Calculated properties

| formula | space group | case | functional | remark | result |
|---|---|---|---|---|---|
| PtAl2 | Fm-3m | dissolved V, rich limits set by the pure elements or spontaneous vacancies, ignoring other compounds | PBEsol on r2SCAN geometries | the same calculation in r2SCAN missed its lab check | equilibrium activation energy for diffusion by the Al vacancy mechanism, relative to its most stable site (Pt-rich limit) 2.18 eV; activation energy for Al-vacancy-mediated diffusion at equilibrium under Al-rich conditions, referenced to the most stable site 3.48 eV |
| CuAl2 (copper dialuminide) | #140 | solute Bi atoms, rich limits set by the pure elements or spontaneous vacancies, ignoring other compounds | RPBE on r2SCAN geometries | the same calculation in r2SCAN missed its lab check; this route is in doubt | equilibrium activation energy for diffusion by the Al vacancy mechanism, relative to its most stable site (Cu-rich limit) 1.46 eV; activation energy for Al-vacancy-mediated diffusion at equilibrium under Al-rich conditions, referenced to the most stable site 1.69 eV |